First-principles data

| formula | symmetry | case | method | result |
|---|---|---|---|---|
| Cu<sub>3</sub>Hg<sub>4</sub>Pt | Pmmm | - | SevenNet-0 (machine-learned potential) | formation energy 0.15 eV per atom |
| hafnium oxide | P4<sub>2</sub>/nmc | vanadium substituting for hafnium, doped with 25% vanadium | optB86b-vdW+U+SOC | net spin moment of the cell 1 μB; largest spin moment on one atom 0.966 μB; largest orbital moment on one atom, in size 0.002 μB |
| Co3AgCu3 | R3m | (11-20) surface, 5.1 Å film | GGA-PBEsol | net magnetic moment 0.74 μB per atom |
| SnAg<sub>4</sub>Ba<sub>2</sub>Ge<sub>3</sub> | Amm2 | - | PET-MAD-S 1.6 (machine-learned potential) | transverse speed of sound in a polycrystal 2.004 km/s; elastic Debye temperature 231.0 K |